Computed values

## aqueous conversion of [Y(NH2OH)(H2O)7]³⁺ (square antiprismatic, singlet, ligand bound by 1 O on N, protonated at amine N) to [Y(NH2OH)(H2O)8]³⁺ (tricapped trigonal prismatic, singlet, ligand bound by 1 O on N, protonated at amine N), balanced by liquid water; ligand, in any protonation state: hydroxylamine
ωB97M-V/SMD//B3LYP-D4 with 12 explicit outer waters and a learned potential's vibrations results
remark: not checked against measurements; unsure by about 10 kJ/mol
ΔG° at 25 °C: 12.0 kJ mol⁻¹

## the aqueous conversion of [Pb(C2H3N3)(H2O)5]²⁺ (distorted pentagonal pyramidal, singlet, ligand bound by 1 ring N, protonated at ring N) to [Pb(C2H3N3)(H2O)4]²⁺ (square pyramidal, singlet, ligand bound by 1 ring N, protonated at ring N), balanced by liquid water; ligand, in any protonation state: 1,2,4-triazole
r²SCAN-D4/SMD//B3LYP-D4 with no outer waters results
remark: not checked against measurements
ΔG° at 25 °C: -4.7 kJ mol⁻¹

## aqueous conversion of [SiO(C2H2O3)(OH)2]²⁻ (tetrahedral, singlet, ligand bound by 1 alcohol O) to [Si(C2H2O3)(OH)4]²⁻ (trigonal bipyramidal, singlet, ligand bound by 1 alcohol O), balanced by liquid water; ligand, in any protonation state: glycolate
LC-ωPBE-D3(BJ)/SMD//B3LYP-D4 with no outer waters results
remark: not checked against measurements
ΔG° at 25 °C: 13.8 kJ mol⁻¹

## the aqueous conversion of [Ga(C2H8N2)(H2O)4]³⁺ (octahedral, singlet, ligand bound by 2 amine N) to [Ga(C2H9N2)(OH)(H2O)4]³⁺ (octahedral, singlet, ligand bound by 1 amine N, protonated at amine N), balanced by liquid water; ligand, in any protonation state: ethylenediamine
LC-ωPBE-D3(BJ)/SMD//B3LYP-D4 with no outer waters results
remark: not checked against measurements
ΔG° at 25 °C: 14.1 kJ mol⁻¹